At the PBEsol ΔSCF on HSE06 geometries level, an added N atom (bonded to 1 In at 2.07 Å and 3 Hf at 2.12 to 2.25 Å; 1.5 Å into the amorphous HfO2 from the interface) at an O vacancy with 2 N in place of 2 O beside it (charge +3; spin moment 1 μB; 1.0 Å into the amorphous In2O3 from the interface) in a stack of amorphous HfO₂ film on amorphous In₂O₃ (remark: atoms' shifts narrowly missed their lab check; one small model of the interface; the mean of any spin-split line; includes a wider rearrangement of the stack; an unsure alignment; atoms move off their sites; the defect has rebonded away from its first site) shows a XPS binding energy of N 1s from the valence-band edge of amorphous In₂O₃, with single-line calibration to experiment of 394.86 eV.

According to r2SCAN ΔSCF on r2SCAN+rVV10 geometries, an N atom (bonded to 2 C and Zr, and to Ru of the surface; one of 2 alike) of intact adsorbed ZrCp(NMe2)3 on uncovered (0001) face of ruthenium (at a coverage of 0.99/nm²) (remark: its lab check passed, but had no case like this; partly dissociated, with a bond stretched by over 18%) has a N 1s core-level binding energy relative to E_F (calibrated against one experimental peak) of 398.61 eV.

According to r2SCAN ΔSCF, an added N atom (bonded to 1 Al at 1.84 Å, 2 Hf at 2.04 to 2.10 Å and 1 Ti at 2.44 Å; 1.6 Å into the amorphous HfO2 from the electrode's outer plane) at N on O's site (1.6 Å into the amorphous HfO2 from the electrode's outer plane) in a stack of Ti₃AlC(001)–amorphous HfO₂–Ti₃AlC(001) junction (remark: atoms' shifts narrowly missed their lab check; one small model of the interface; the stack's own moments are left out; the oxide's binding energies are probably too high) has a Fermi-level-referenced N 1s binding energy (calibrated with one measured line) of 396.17 eV.

At the HSE06 ΔSCF on r2SCAN+rVV10 geometries level, a surface N atom (bonded to 2 H, and to O of the adsorbate; donating an H bond to N; 0.7 Å above the adsorbate-free surface's top heavy atom) beside reacted O3 (split into H2NO (with NH2 from the slab, with no bond to the surface) and O2 (on Si)) on α-cristobalite SiO2(101) with 4.9 NH2 per nm² (coverage 0.61 per nm²) (remark: its lab check passed, but had no case like this; one of several forms of this termination; the surface is metastable, as it has a lower form; other products may be lower) shows a N 1s core-level binding energy (CLBE, from the surface's pre-adsorption vacuum level, aligned to one measured peak) of 405.11 eV.